First-principles data

- Mg3Cd3Se4Te2 [P1], neutral Te vacancy (next to 2 Cd and 2 Mg), 24-atom cell, from the pure elements: r2SCAN+D4 (remark: doubtful: it includes the strain energy of another functional's geometry) formation energy 2.79 eV
- Rh-Pt-Ga compound RhPtGa₄ [P4/mmm], neutral vacancy on the Rh sublattice (V_Rh), 48-atom supercell, elemental reference states: HSE06 (remark: doubtful: it includes the strain energy of another functional's geometry) formation energy 1.80 eV
- Ti-Mo-Pt compound TiMo₅Pt₂ [P4̄m2], neutral vacancy on the Ti sublattice (V_Ti), 32-atom supercell, elemental reference states: MS1 (remark: doubtful: it includes the strain energy of another functional's geometry) formation energy 3.60 eV
- HfTi3C2N2 [P4/mmm], neutral N vacancy (next to 6 Ti), 32-atom cell, from the pure elements: PET-MAD-S 1.6 (machine-learned potential) formation energy 2.90 eV
- TaWMo2Se8 [Cm], neutral Mo interstitial, 24-atom cell, from the pure elements: rVV10 (remark: doubtful: the cells may differ in a second way, such as a distortion that only some of them made, so their differences needn't come from the stated change) formation energy 1.88 eV
- ordered In₀.₄Ga₀.₆N [Cm], neutral Ga-on-In antisite (Ga_In) (site 2 of 2), 30-atom supercell, elemental reference states: MACE-MPA-0 (machine-learned potential) formation energy -1.50 eV
- magnesium hafnium titanium oxide MgHfTi₂O₇ [C2], neutral vacancy on the O sublattice (V_O) (site 2 of 4), 33-atom supercell, elemental reference states: r²SCAN formation energy 6.44 eV
- Fr2AlSb2 [C2/c], neutral Al-on-Sb antisite, 30-atom cell, from the pure elements: HSE06 (remark: doubtful: it includes the strain energy of another functional's geometry) formation energy 0.27 eV
- barium aluminum tin oxide Ba₃AlSn₂O₉ [P3̄m1], neutral vacancy on the Sn sublattice (V_Sn), 30-atom supercell, elemental reference states: PBEsol formation energy 10.59 eV
- V4InAlC2 [P-6m2], neutral Al-on-V antisite (site 2 of 2), 32-atom cell, from the pure elements: MACE-MPA-0 (machine-learned potential) formation energy 1.62 eV
- Nb₃Mo₅CN₇ [Pm], neutral Nb-on-Mo antisite (Nb_Mo) (site 2 of 5), 32-atom supercell, elemental reference states: r²SCAN formation energy -1.36 eV
- CsK3Au2Sb2 [Pm], neutral Au-on-Cs antisite, 32-atom cell, from the pure elements: HSE06 (remark: doubtful: it includes the strain energy of another functional's geometry) formation energy 0.94 eV
- CuAl7 [P1], neutral Al vacancy (next to 8 Al and 4 Cu), 32-atom cell, Al-rich: PET-MAD-S 1.6 (machine-learned potential) formation energy 0.72 eV
- Sc-Pd-Ni-Sn compound Sc₃Pd₂NiSn₃ [P6̄2m], neutral vacancy on the Sc sublattice (V_Sc), 27-atom supercell, elemental reference states: BEEF-vdW (remark: doubtful: it includes the strain energy of another functional's geometry) formation energy 2.32 eV
- Zr4IrGa [I422], neutral Zr vacancy, 24-atom cell, from the pure elements: MS-PBEl (remark: doubtful: it includes the strain energy of another functional's geometry) formation energy 3.23 eV
- Ba₂CuGeSi₂ [Fmmm], neutral vacancy on the Si sublattice (V_Si), 24-atom supercell, elemental reference states: PBEsol formation energy 1.96 eV
- Cs4Cu2SbBi [Amm2], neutral Sb vacancy, 32-atom cell, from the pure elements: r²SCAN formation energy 3.31 eV
- Pb4S3Se [Cmmm], neutral Se-on-Pb antisite (site 3 of 4), 32-atom cell, from the pure elements: r²SCAN formation energy 2.47 eV
- La-Ag-Zn compound La₃Ag₃Zn₈ [C2/m], neutral vacancy on the La sublattice (V_La) (site 2 of 2), 28-atom supercell, elemental reference states: WC (remark: doubtful: it includes the strain energy of another functional's geometry) formation energy 4.08 eV
- barium scandium tungsten oxide Ba₃Sc₂WO₉ [P3̄m1], neutral H in an interstitial position (Hᵢ), 30-atom supercell, elemental reference states: r2SCAN+D3(BJ)-ATM formation energy 1.38 eV
- V-Fe-Ir compound V₆FeIr [Pm3̄], neutral Ir-on-Fe antisite (Ir_Fe), 32-atom supercell, elemental reference states: PBEsol formation energy -1.22 eV
- ordered Ga₀.₁₂₅Al₀.₈₇₅P₀.₈₇₅As₀.₁₂₅ [Cm], neutral Li in an interstitial position (Liᵢ), 32-atom supercell, elemental reference states: vdW-DF3-opt1 (remark: doubtful: it includes the strain energy of another functional's geometry) formation energy 0.33 eV
- LaAl2C2 [P-3m1], neutral La vacancy, 30-atom cell, from the pure elements: PBEsol formation energy 3.12 eV
- titanium oxide Ti₅O [C2/c], neutral vacancy on the O sublattice (V_O), 36-site supercell, μ_Ti at the Ti-rich limit: r²SCAN formation energy 0.09 eV